Computed values

cleavage of hydrogen from surface-bound HCO, with CO and H both staying adsorbed, on Mo5Si3(110) terminated by silicon
functional: RPBE//rev-vdW-DF2
remark: not checked against measurements
reaction energy (each species adsorbed separately): -0.91 eV

rock-salt MgO with 1 Al on Mg sites and 1 N on O sites in a 16-formula-unit supercell, lowest-energy configuration located, stress-free, space-group symmetry I4mm, apc ≤ bpc ≤ cpc, clamped single domain at 0 K
functional: r2SCAN+rVV10 with PBEsol's Born charges and ε∞
remark: not checked against measurements; r2SCAN+rVV10 misses the rise in permittivity seen in real (Be,Mg)O films
permittivity between fields of ±1 MV/cm (along c): 10.8
polarization induced by 1 MV/cm (along c): 0.87 μC/cm²
energy density stored at 1 MV/cm (along c): 0.44 J/cm³

OH-terminated amorphous Al2O3 (7.2 OH nm⁻²), surface Al atom (bonded to 4 O, and to N of the adsorbate; 1.8 Å below the adsorbate-free surface's top heavy atom) beside intact adsorbed Zr(NMe2)4, adsorption density 0.45 nm⁻²
functional: HSE06 ΔSCF on r2SCAN+rVV10 geometries
remark: its lab check passed, but had no case like this; one small patch, and a learned potential made the glass; the surface is metastable, as it has a lower form; at best metastable, as a reacted form is lower
core-level Al 2p3/2 binding-energy shift (relative to the substrate's own line): 0.22 eV

otherwise clean Si0.25Ge0.75(001)-2×1, band of the Si-H stretch of SiH bonded to two Ge and Si (2 modes per cell) at the reacting site before the step H* + H* → H2(g) (at the two atoms of one dimer (Si-H and Si-H)), simulation cell of 2.5 nm²
functional: rev-vdW-DF2
remark: not checked against measurements
infrared intensity (per cell, field normal to the surface): 32 km/mol

α-cristobalite SiO2(101) with 4.9 single silanols per nm², band of the O-H stretch of weakly hydrogen-bonded OH bonded to Si (the lower in wavenumber of 2 such; 2 modes per cell) at the reacting site before the step O-H* + HfCp2Me2 → O-Hf(C5H5)2Me* + CH4, 1.6 nm² cell
functional: rev-vdW-DF2
remark: not checked against measurements
infrared intensity (per cell, field normal to the surface): 33 km/mol

HfSiO4 (I41/amd), F on O's site next to a vacancy of Hf, charge -1, atom: F with 1 Si at 1.62 Å and 1 Hf at 2.43 Å, part of the defect
functional: DFT-r2SCAN
Bader charge of F (ground state): -0.84 e

a 5-atom Mn cluster on bare NiAl(110), lowest form found, unreacted with the surface
functional: RPBE
remark: the same calculation in r2SCAN+rVV10 missed its lab check
binding energy per atom against isolated adatoms (positive if bound): 0.22 eV
energy to detach one atom as an isolated adatom: 0.55 eV
binding energy per atom against free atoms (positive if bound): 2.54 eV
energy to split into adsorbed clusters of 3 and 2 atoms: 0.80 eV

antipolar o-ZrO2 (Pbca) with 6.25% of cation sites occupied by Y and 6.25% by V, no applied stress, one SQS realization with cell contents Zr28Y2V2O64
functional: r2SCAN+rVV10
volume per cation site: 33.51 Å³

non-crystalline In–Ga–Zn oxide with [In]:[Ga]:[Zn] = 2:1:3, O atom (bonded to 2 In and 1 Zn; 3.12 Å from the defect) at an O vacancy (charge +2; the missing O was bonded to 2 In and 1 Zn; nearest metals Zn at 2.1 Å, In at 2.4 Å, In at 2.8 Å, Zn at 3.1 Å and Zn at 3.1 Å)
functional: DFT-r2SCAN
remark: such values missed their lab check; a learned potential made the glass; includes a lasting rearrangement of the glass
quadrupole coupling C_Q of ¹⁷O: 5.25 MHz
field-gradient asymmetry η: 0.40

hydrogenated amorphous silicon carbide (SiC:H) with 42% H (modelled as Si40C44H60), reaction Si-CH3 + CH3OH → Si-OCH3 + CH4 of one molecule with one Si-CH3 bond, at one 1.88 Å bond picked as typical, with the attacked Si bonded to 4 C, and the leaving C to 3 H and 1 Si at angles of 106°, 108° and 120° to the bond
functional: transition-state theory on r2SCAN+rVV10
remark: not checked against measurements; the glass is a bond-switching model; no tunnelling or back reaction
log10 of the prefactor in s⁻¹ (including the zero-point term, 25 °C): 15.4
log10 of the rate constant in s⁻¹ (once the molecule is beside the bond, 400 °C): -0.3
log10 of the rate per bond in s⁻¹ (in equilibrium with the gas at 1 bar, 400 °C): -13.3
log10 of the prefactor in s⁻¹ (including the zero-point term, 400 °C): 14.2
log10 of the rate constant in s⁻¹ (once the molecule is beside the bond, 900 °C): 5.5
log10 of the rate per bond in s⁻¹ (in equilibrium with the gas at 1 bar, 900 °C): -5.9

F absorbed interstitially beneath the Ni-terminated (100) surface of δ-phase Ni2Si, cell axes ordered b < a < c, 5.7 atoms/nm² of F (3 per cell), weakest-bound adatom at its most stable site no deeper than 2.15 Å, remaining adatoms on the surface
functional: RPBE on rescaled rev-vdW-DF2 geometries
remark: the same calculation in rev-vdW-DF2 missed its lab check on pure metals
energy relative to F on the surface: 3.15 eV

GaP (F-43m) with Si on 6.25% of the Ga sites (1.5×10²¹ cm⁻³), periodic array of neutral dopants, at the undoped r2SCAN lattice, no spin-orbit coupling
functional: TASK on r2SCAN geometries
remark: not checked against measurements; the sampled k-points may miss some valleys
Fermi level above the conduction band edge: 0.297 eV

decomposition of SiCl3F* into SiCl2F* and Cl* over Si/Ti-terminated TiSi2(131) in the C54 phase (lattice constants ordered a < b < c)
functional: r2SCAN+rVV10//rev-vdW-DF2
remark: the same calculation in rev-vdW-DF2 missed its lab check
activation barrier from the adsorbed reactant: 0.32 eV
energy of the transition state relative to the gas-phase reactant: -0.48 eV

fluorinated bixbyite In2O3(111) with 3.4 F/nm², reaction In* + 3 F* + 3 Htfac(g) → In vacancy + In(tfac)3(g) + 3 HF(g) (tfac = trifluoroacetylacetonate) at a top In atom (originally bonded to 3 O and 3 F), cell area 1.78 nm²
functional: ωB97M-V//r2SCAN+rVV10
remark: r2SCAN+rVV10 missed its lab check on which materials etch
overall reaction energy per atom removed: 4.72 eV

a-InZnO (In:Zn = 1:3), O atom (bonded to 3 In and 1 Zn; 3.23 Å from the defect) at an O vacancy holding one H (charge +1; as H on metal; the missing O was bonded to 1 In and 3 Zn; nearest metals Zn at 1.8 Å, Zn at 2.0 Å, In at 2.4 Å, Zn at 2.5 Å and Zn at 3.0 Å)
functional: LAK on r2SCAN geometries
remark: such values missed their lab check; a learned potential made the glass; the sign means little, as η is near 1
quadrupole coupling C_Q of ¹⁷O: -1.75 MHz

the reaction N2H4* → 2 NH2* on Rh(211) precovered with 1.7 hfac per nm², 1.78 nm² cell, hfac: hexafluoroacetylacetonate
functional: rev-vdW-DF2
remark: this method missed its lab check on clean surfaces' barriers; the layer has a lower arrangement that the search missed; the search may have missed a lower arrangement of the layer; the clean surface's cell may differ in width
energy of the transition state less that on the clean surface, both relative to the gas: -0.39 eV

vanadium(III) nitride (P-6m2), Mn(i)
functional: DFT-r2SCAN
Bader charge of Mn: 0.20 e
magnetic moment of Mn: 0 μB
relaxation volume: 16.1 Å³
shortest Mn-N distance: 1.67 Å
shortest Mn-V distance: 2.13 Å

Mo3Al (Pm-3n), unsupported nanowire of diameter 0.74 nm with its axis along [111], made, modeled as a periodic Al6Mo18 cell of 24 atoms
functional: RPBE on rescaled r2SCAN geometries
remark: this method missed its lab check on elements' work functions
work function: 3.60 eV

a-InGaZnO4 model prepared by cooling at 270 K/ps, Zn atom (bonded to 5 O; to 4 O without the defect; 3.53 Å from the defect) at an O vacancy (charge +2; the missing O was bonded to 1 In, 1 Ga and 1 Zn; nearest metals Zn at 1.9 Å, In at 2.2 Å, Zn at 2.5 Å, Ga at 3.1 Å and Zn at 3.4 Å)
functional: LAK on r2SCAN geometries
remark: such values missed their lab check; a learned potential made the glass; includes a lasting rearrangement of the glass
quadrupole coupling C_Q of ⁶⁷Zn: -23.6 MHz

zinc blende Si0.5Ge0.5, Hg(Si), an ordered alloy, charge +1, spin 3/2, about Td symmetry, nucleus: Si with 4 Ge at 2.40 Å, 6.8 Å from the atom with the most spin, mean of 12 alike, the lower in isotropic coupling's size of 2 such
functional: r2SCAN on HSE06 geometries
remark: the ground state is unsure; probably depends on the cell's size; sensitive to the k-mesh; the isotropic part lacks core polarization
isotropic ²⁹Si hyperfine coupling a: 0.11 MHz
axial ²⁹Si hyperfine coupling b (A∥ = a + 2b): -0.14 MHz

pristine (10-10) facet of β-phase Si3N4, O atom (in C5H7O2; bonded to C, and to Si of the surface; one of 2 alike) of reacted acetylacetone (enol) (split into C5H7O2 (on Si) and H (on N)), adsorption density 0.76 nm⁻²
functional: HSE06 ΔSCF on r2SCAN+rVV10 geometries
remark: its lab check passed, but had no case like this; other products may be lower; less sure, as electrons probably drifted into a level that the hole pulls down
core-level O 1s binding energy (from the vacuum level of the adsorbate-free surface, calibrated to one measured line): 539.13 eV

Cl-terminated Ge(001)-(2×1) except at the reaction site, reaction H2O(g) → OH* + H* (dissociative adsorption) at the two atoms of one dimer (bare Ge and bare Ge), surface supercell of 2.56 nm²
functional: transition-state theory on HSE06-D3(BJ)//r2SCAN+rVV10 with a ωB97M-V cluster correction
remark: r2SCAN+rVV10 missed its lab check on barriers
log10 of the rate of crossing the barrier in s⁻¹ (from the gas at 1 Torr, per free site, 300 °C): 0.6
log10 of the rate of crossing the barrier in s⁻¹ (from the gas at 1 Torr, per free site, 400 °C): 0.8
log10 of the rate of crossing the barrier in s⁻¹ (from the gas at 1 Torr, per free site, 500 °C): 1.0
log10 of the rate constant of crossing the barrier in s⁻¹ (from the adsorbed state, 300 °C): 1.6
log10 of the rate constant of crossing the barrier in s⁻¹ (from the adsorbed state, 400 °C): 3.3
log10 of the rate constant of crossing the barrier in s⁻¹ (from the adsorbed state, 500 °C): 4.5

interstitial metal atom, Zr, in a-SiN:H with hydrogen concentration of 20 at.%, charge state +1, EF at midgap, averaged over the lowest-energy site of each cell
functional: DFT-r2SCAN
remark: not checked against measurements; the glass is a bond-switching model; the guest binds to a flaw of the glass in some cells
solution energy (against bulk Zr): -0.01 eV
solution energy (against a free Zr atom): -5.68 eV

gas-phase abstraction Hf(N(CH3)2)3Cp + OH → Hf(CH3NCH2)(N(CH3)2)2Cp + H2O
functional: ωB97M-V//ωB97X-D3(BJ)
remark: this method missed its lab check on transition metals' reaction enthalpies
reaction enthalpy at 298 K: -123.4 kJ/mol
Gibbs energy of reaction at 100 °C and 1 bar: -123.4 kJ/mol
Gibbs energy of reaction at 200 °C and 1 bar: -124.0 kJ/mol
Gibbs energy of reaction at 300 °C and 1 bar: -124.8 kJ/mol
Gibbs energy of reaction at 400 °C and 1 bar: -125.6 kJ/mol